Simulation summary

formula  symmetry  system  theory  remark  surface formation energy [J/m^2]  experiment
RhCo  P-6m2  (11-20) surface, 6.5 Å film  DFT (PBEsol)  -  2.74  -
indium monotelluride (10-10)  P6_3/mmc  7.5 Å thick layer  DFT-LDA  doubtful: it includes the strain energy of another functional's geometry  0.39  -
Pb4SnS3Te2 (010)  I4mm  6.2 Å thick layer  r2SCAN+rVV10  doubtful: it includes the strain energy of another functional's geometry  0.21  -
rock-salt HfN  Fm-3m  (001) surface, 13.5 Å film  rVV10  doubtful: it includes the strain energy of another functional's geometry  1.67  -
CuGaAsBr  R3m  (11-20) surface, 6.1 Å film  DFT (PBE)  -  0.31  -
PdSeS  Pca21  (100) surface, 5.7 Å film  PET-MAD-S 1.6 (machine-learned potential)  -  0.79  -
cobalt aluminide (11-20)  R-3m  8.1 Å thick layer  DFT (PBEsol)  doubtful: it includes the strain energy of another functional's geometry  2.06  -
InAlPSb (11-20)  R3m  10.7 Å thick layer  r2SCAN meta-GGA  -  0.64  -
NaMoO2 (11-20)  R-3m  8.5 Å thick layer  DFT (PBEsol)  -  1.26  -
Al4GeO8 (001)  C2/m  22.7 Å thick layer  MACE-MPA-0+D3(BJ) (machine-learned potential)  -  1.64  -
VAg3 (111)  Pm-3m  9.5 Å thick layer  DFT (PBE)  -  0.95  -
beta-mercury sulfide (110)  -  18.7 Å thick layer  DFT (PBEsol)  -  0.24  -
PdNiGeSi (010)  Pmn2_1  5.5 Å thick layer  PET-OMat-S (machine-learned potential)  -  1.15  -
Zr3Ga2 (100)  P4/mbm  3.6 Å thick layer  DFT (PBE)  doubtful: it includes the strain energy of another functional's geometry  2.08  -
PbLi2Sn (110)  Fm-3m  5.0 Å thick layer  DFT (PBE)  -  0.42  -
NiH  Fm-3m  (001) surface, 9.3 Å film  DFT (PBEsol)  -  1.56  -
HgZnBiBr (11-20)  P3m1  9.4 Å thick layer  PBE+D3(BJ)  doubtful: it includes the strain energy of another functional's geometry  0.18  -
tricobalt tetraselenide (001)  C2/m  16.1 Å thick layer  DFT (PBE)  -  1.02  -
RhAuPb4 (100)  I422  10.4 Å thick layer  DFT-LDA  doubtful: it includes the strain energy of another functional's geometry  0.74  -
cotunnite-type barium iodide (001)  -  5.3 Å thick layer  SevenNet-0 (machine-learned potential)  -  0.02  -
Zr3N2 (0001)  R-3c  10.5 Å thick layer  PET-MAD-S 1.6 (machine-learned potential)  -  2.58  -
rocksalt lead selenide (110)  Fm-3m  8.8 Å thick layer  RPBE  doubtful: it includes the strain energy of another functional's geometry  0.12  -
chalcopyrite silver indium sulfide (110)  I-42d  6.2 Å thick layer  PBEsol+D3  doubtful: it includes the strain energy of another functional's geometry  0.67  -
tetragonal γ-lithium aluminate (001)  -  14.1 Å thick layer  DFT (PBE)  doubtful: it includes the strain energy of another functional's geometry  1.59  -
VAuZn2  P4/mmm  (110) surface, 3.9 Å film  DFT (PBEsol)  -  1.42  -
Mn2CoO3 (001)  Immm  4.5 Å thick layer  DFT (PBEsol)  -  1.49  -
GeSi2N4 (010)  P2_1/m  7.4 Å thick layer  DFT (PBE)  doubtful: it includes the strain energy of another functional's geometry  2.40  -
MnZnO2 (11-20)  P-6m2  3.6 Å thick layer  DFT (PBEsol)  not the ground state  0.86  -
ordered NbAs0.5P0.5 (010)  Imm2  5.1 Å thick layer  DFT (PBEsol)  doubtful: it includes the strain energy of another functional's geometry  2.77  -
theta-alumina (001)  -  10.9 Å thick layer  DFT (PBEsol)  doubtful: it includes the strain energy of another functional's geometry  2.07  Al2O3 (phase not stated): mean surface energy = 0.905 J/m² (face)
Ga2Al3As4Sb  R3m  (11-20) surface, 4.1 Å film  PBE+D3  doubtful: it includes the strain energy of another functional's geometry  0.67  -
NbW (100)  Cmme  9.7 Å thick layer  DFT (PBE)  -  3.23  -